{"formula": "MoNbSe₂Te₂", "sg": "#187", "case": "substitutional Sb impurity at the Nb site, sublattice concentration 1/4", "xc": "r2SCAN+rVV10", "cell length a [Å]": 3.568, "unit-cell parameter c [Å]": 13.45, "⟨d⟩ from the doped site to its 6 NNs [Å]": 2.778, "relative change in volume per atom [%]": 3.544}
{"formula": "Ni₂Zr₅", "sg": "#2", "xc": "HSE", "density of electronic states g(E) within roughly 0.4 eV on either side of the Fermi level [states/eV per atom]": 0.760}
{"formula": "BiPd₁₄Pt", "sg": "#38", "case": "neutral Pt-on-Pd antisite (site 7 of 7), 32-site supercell", "xc": "r²SCAN", "density of electronic states g(E) within roughly 0.4 eV on either side of the Fermi level [states/eV per atom]": 1.435}
{"formula": "Ga₂Ag₂Te₃Se", "sg": "#42", "xc": "HSE", "remark": "doubtful: it includes the strain energy of another functional's geometry", "E_form [eV atom⁻¹]": -0.41}
{"formula": "Zn₅MgGe₃O₁₂", "sg": "#1", "xc": "SevenNet-l3i5 (machine-learned potential)", "aggregate shear-wave velocity VS [km/s]": 2.601, "elastic-constant Debye temperature TD [K]": 363.4}
{"formula": "Mn₂La₃Sb₃O₁₄", "sg": "#166", "xc": "BEEF-vdW", "remark": "doubtful: it includes the strain energy of another functional's geometry", "E_form [eV atom⁻¹]": -2.29}
{"formula": "In₂Al₂IrBa", "sg": "#26", "xc": "HSE", "E_form [eV atom⁻¹]": -0.49}
{"formula": "In₅Ti₄Sc(110) slab", "sg": "#123", "case": "8.5 Å slab", "xc": "r²SCAN", "average distance from each atom to its closest neighbor [Å]": 2.935, "geometric slab thickness excluding atomic radii [Å]": 6.910, "shortest nearest-neighbor distance [Å]": 2.865}
{"formula": "In₂SeS(110) slab", "sg": "#31", "case": "11.4 Å slab", "xc": "PBEsol+D3(BJ)", "remark": "doubtful: it includes the strain energy of another functional's geometry", "surface energy σ [J m⁻²]": 0.99}
{"formula": "CoPtCuAl5", "sg": "P4mm", "case": "(110) surface, 6.0 Å film", "xc": "HSE", "remark": "doubtful: it includes the strain energy of another functional's geometry", "surface energy σ [J m⁻²]": 1.37}
{"formula": "BiU₂N₂(101) slab", "sg": "#139", "case": "11.0 Å slab", "xc": "DFT-LDA", "density of electronic states g(E) within roughly 0.2 eV on either side of the Fermi level [states/eV per atom]": 2.032, "degree of spin polarisation around EF [%]": 94.67, "maximum local spin moment [μ_B]": 1.261}
{"formula": "LaCu2GaSn", "sg": "P4/nmm", "xc": "r2SCAN+SOC", "average volume per atom [A^3/atom]": 19.8}